Computed values

1. fluorinated anatase TiO2(101), with 5.2 terminal F and 5.2 bridging F per nm², recoil ejection of TiF from the surface, kick along the outward normal to the group TiF as a whole with ligands that it shared with its neighbours, which has 5 Ti-O and 1 F-Ti bonds to the surface and whose Ti lies 2.80 Å below the highest atom, 1.16 nm² cell at 0 K, one trajectory after a recoil of 24.8 eV, the departing fragment being the kicked atoms with any ligands that hung on them, less any that have broken away: r2SCAN molecular dynamics local magnetic moment of the ejected fragment (atomic spheres) at 6.46 fs 0.00 μB, local magnetic moment of the ejected fragment (atomic spheres) at 13.24 fs 0.00 μB, local magnetic moment of the ejected fragment (atomic spheres) at 20.48 fs 0.00 μB, local magnetic moment of the ejected fragment (atomic spheres) at 27.1 fs 0.00 μB, local magnetic moment of the ejected fragment (atomic spheres) at 35.97 fs 0.00 μB, local magnetic moment of the ejected fragment (atomic spheres) at 46.32 fs 0.00 μB
2. (10-10) surface of wurtzite ZnO, originally clean, then F-substituted (O replaced by 2 F, 6.0 per nm²), recoil ejection of ZnF from the surface, kick along the outward normal to the group ZnF as a whole with ligands that it shared with its neighbours, which has 1 Zn-O, 2 Zn-F and 1 F-Zn bonds to the surface and whose Zn lies 0.75 Å below the highest atom, 1.34 nm² cell at 0 K, one trajectory after a recoil of 12.09 eV, the departing fragment being the kicked atoms with any ligands that hung on them, less any that have broken away: r2SCAN molecular dynamics (remark: may be off, as the trajectory didn't conserve energy well) local magnetic moment of the ejected fragment (atomic spheres) at 9.93 fs 0.00 μB, local magnetic moment of the ejected fragment (atomic spheres) at 20.69 fs 0.00 μB, local magnetic moment of the ejected fragment (atomic spheres) at 31.98 fs 0.00 μB, local magnetic moment of the ejected fragment (atomic spheres) at 44.39 fs 0.00 μB, local magnetic moment of the ejected fragment (atomic spheres) at 58.72 fs 0.00 μB, local magnetic moment of the ejected fragment (atomic spheres) at 73.52 fs 0.00 μB
3. β-Si3N4(0001) with 6.0 Cl per nm² alongside 6.0 NH per nm², recoil ejection of SiCl from the surface, kick along the outward normal to the group SiCl as a whole, which has 3 Si-N bonds to the surface and whose Si lies 1.80 Å below the highest atom, 1.50 nm² cell at 0 K, one trajectory after a recoil of 33.22 eV, the departing fragment being the kicked atoms with any ligands that hung on them, less any that have broken away: r2SCAN molecular dynamics local magnetic moment of the ejected fragment (atomic spheres) at 43.42 fs 0.02 μB, local magnetic moment of the ejected fragment (atomic spheres) at 50.99 fs 0.06 μB, local magnetic moment of the ejected fragment (atomic spheres) at 58.83 fs 0.06 μB, local magnetic moment of the ejected fragment (atomic spheres) at 101.38 fs 0.51 μB, local magnetic moment of the ejected fragment (atomic spheres) at 119.38 fs 0.55 μB